At the r²SCAN level, Rh6In5Ga (Cmmm, no. 65) shows a density of 10.92 g/cm³, an energy above competing phases of 24 meV/atom, a cohesive energy of 4.48 eV/atom and a states at Fermi level of 0.56 per eV per atom.

At the r2SCAN+U level, Ni15CoSi8O32 (C2/m, no. 12) shows a density of 5.31 g/cm³ and an energy above competing phases of 1 meV/atom.